First-principles data

## the reaction Ru(PhEt)* → Ru(cyclo[C(CHCH3)CHCHCHCHCH])* + H* on Ru(0001), PhEt: ethylbenzene
harmonic transition-state theory on rev-vdW-DF2 results
remark: this method missed its lab check on barriers; an adsorbate's ring lies on the surface, and has nearly left its metal
log10 of the reverse rate coefficient in s⁻¹ per surface site at 300 °C, for unit coverages of the reacting species: 1.4

## the reaction BH2OC(CF3)(CHC(CF3)(O))* → BHOC(CF3)(CHC(CF3)(O))* + H* on Ir(111)
harmonic transition-state theory on optB88-vdW//rev-vdW-DF2 results
remark: the same calculation in rev-vdW-DF2 missed its lab check on barriers; the path may not begin at the reactant's pose; no saddle was found on the path
log10 of the reverse rate coefficient in s⁻¹ per surface site at 300 °C, for unit coverages of the reacting species: 10.3

## Rh(acac)(CO)$_{2}$* → Rh(CO)$_{2}$* + acac* on Rh(111), acac: acetylacetonate
harmonic transition-state theory on optB88-vdW//rev-vdW-DF2 results
remark: the same calculation in rev-vdW-DF2 missed its lab check on barriers; a ligand is bound by another atom than usual; the barrier may be too low, as DFT didn't follow the whole path; DFT didn't follow the whole path
log10 of the reverse rate coefficient in s⁻¹ per surface site at 300 °C, for unit coverages of the reacting species: 8.4

## reaction SiI$_{3}$OC(CH$_{3}$)(CHC(CH$_{3}$)(O))* → SiI$_{2}$OC(CH$_{3}$)(CHC(CH$_{3}$)(O))* + I* on Ni/Si-terminated NiSi(010) (axes b < a < c)
harmonic transition-state theory on rev-vdW-DF2 results
remark: this method missed its lab check on barriers; the barrier may be too low, as DFT didn't follow the whole path; it probably has a faster way to split
log10 of the reverse rate coefficient in s⁻¹ per surface site at 300 °C, for unit coverages of the reacting species: -3.4
log10 of the reaction probability per incident gas molecule at 300 °C: 0.0

## the reaction SiH3CH3* → SiH2CH3* + H* on Co/Si-terminated CoSi(100) precovered with 3.4 CH2CHCH2 per nm², 1.17 nm² cell
harmonic transition-state theory on RPBE//rev-vdW-DF2 results
remark: the layer rearranges into a higher form than its reference, and a lower one may exist; the barrier may be too high, as the path starts above the reactants' lowest state
log10 of the reverse rate coefficient in s⁻¹ per surface site at 300 °C, for unit coverages of the reacting species: 12.0